First-principles data

According to PBE, Hf1 Si2 Ta1(11-20) surface (R-3m, rhombohedral) (t_film = 5.5 Å) has a N(E) within ~0.2 eV of EF of 0.662 states/eV per atom.

At the revPBE level, B1 ScN(001) surface (t_film = 20.1 Å) shows a N(E) within ~0.2 eV of EF of 0.016 states/eV per atom.